| Crystal | Space group | Case | Method | Remark | Work function [eV] | experimental value |
|---|---|---|---|---|---|---|
| InIr4Se8(001) slab | F-43m | 10.6 Å thick film | r2SCAN | - | 5.3 | - |
| S8Sn2TaTi | - | neutral S-site vacancy (VS) (next to 1 Sn and 2 Ta) in a sheet, supercell size: 36 atoms | LDA | doubtful | 5.7 | - |
| Ti2AgAl3 | P3m1 | (11-20) surface, 8.7 Å film | HSE12s | - | 3.7 | - |
| CGe2Mn2Zr2(100) slab | I4/mmm | 9.5 Å thick film | PBEsol | - | 4.1 | - |
| Li2N2U(11-20) slab | P-3m1 | 6.9 Å thick film | mBEEF | - | 2.6 | - |
| Al2Hf2Ni3Pd(11-20) slab | P3m1 | 6.1 Å thick film | PBEsol | - | 4.5 | - |
| Cu2YZn(100) slab | Pnma | 3.4 Å thick film | HSE06 | - | 3.6 | - |
| Mg2ScZn(110) slab | P4mm | 8.9 Å thick film | vdW-DF | - | 3.0 | - |
| HfFeNiSi2 | I-4m2 | (100) surface, 7.4 Å film | r2SCAN | doubtful | 4.7 | - |
| TaNb2Mo3 | Cmmm | (010) surface, 6.9 Å film | HSE06 | - | 4.8 | - |
| AsPdY | - | (100)-oriented film, slab thickness of about 14 Å, indexed in the ordered cell, Y atoms nearest the surface replaced with Sc | vdW-DF3-opt2 | - | 3.1 | - |
| Al8Ir2V(001) slab | Immm | 5.5 Å thick film | TM | - | 4.5 | - |
| Pt2SiSr(11-20) slab | P6_222 | 7.2 Å thick film | HSE12s | - | 3.7 | - |
| AgGaZn(11-20) slab | P3m1 | 8.8 Å thick film | PBEsol | - | 4.4 | - |
| MgHfIr2 | P4/mmm | (110) surface, 11.4 Å film | SCAN+rVV10 | - | 4.7 | - |
| Pd2SnTi | - | (110)-oriented film, ~9 Å thick | HSE06 | - | 4.4 | - |
| C4Ti2VW(11-20) slab | R3m | 7.5 Å thick film | HSE06 | - | 4.0 | - |
| Co2Cr(001) slab | Cmcm | 5.9 Å thick film | r2SCAN | doubtful | 5.0 | - |
| AgAsS(001) slab | Pnma | 5.9 Å thick film | HLE17 | doubtful | 5.6 | - |
| GeSi8C | R3m | (11-20) surface, 5.6 Å film | HSE06 | - | 5.1 | - |
| FeB2 (iron diboride) | - | (10-10)-oriented film, thickness ~10 Å, Co replacing the outermost Fe atoms | PBEsol | - | 4.8 | - |
| AuIn3Ni2Y3(10-10) slab | P-62m | 19.5 Å thick film | vdW-DF2 | - | 3.8 | - |
| rutile vanadium dioxide(110) slab | P4_2/mnm | 9.6 Å thick film | PBEsol | - | 5.3 | VO2 (P21/c): work function 4.81 eV |
| AgPd8Zn2 | - | (010)-oriented film, roughly 10 angstroms thick, using the ordered phase's crystallographic axes | HSE06 | - | 4.9 | - |